{"compound": "Nb4Ta3Mo2", "space_group": "P-3m1", "method": "LDA", "remark": "doubtful", "DOS within ~0.2 eV of EF [states/eV per atom]": 1.036}
{"compound": "Ti4STe7", "space_group": "P3m1", "method": "HISS+SOC", "calculated minimum direct band gap [eV]": 1.224}
{"compound": "Ti8PbGe3", "space_group": "Imm2", "method": "HISS", "remark": "doubtful: it includes the strain energy of another functional's geometry", "ΔE_mix vs. P63/mmc Ti2Ge and P63/mmc Ti2Pb [meV atom⁻¹]": 27.39}
{"compound": "In3Al2P2Sb3", "space_group": "R3m", "system": "+3% biaxial strain in the (0001) plane, other dimensions held", "method": "PBEsol", "remark": "without LO-TO splitting", "highest-frequency Γ mode without LO–TO splitting [cm^-1]": 400}
{"compound": "RbK2LaBr6", "space_group": "R3", "method": "N12", "K0 [GPa]": 11}
{"compound": "Au3SbSeTe3", "space_group": "R3m", "method": "MACE-MPA-0 (machine-learned potential)", "heat of formation [eV/atom]": 0.00}
{"compound": "SrPdSn2Si", "space_group": "I4mm", "method": "PET-OMat-S (machine-learned potential)", "lowest optical phonon frequency at Γ (imaginary shown as negative) [cm^-1]": 82.18}
{"compound": "elpasolite Cs2AgBiCl6", "system": "under biaxial strain of -2.4% in the (001) plane", "method": "PBE0", "calculated minimum direct band gap [eV]": 4.427}